Compound, Symmetry, Case, Theory, Density of states within about 0.4 eV of the Fermi energy [states/eV per atom]
tetragonal Al3 Ir2 Rh1, P4/mmm, "neutral Ir vacancy (V_Ir), supercell size: 24 atoms", HSE, 0.208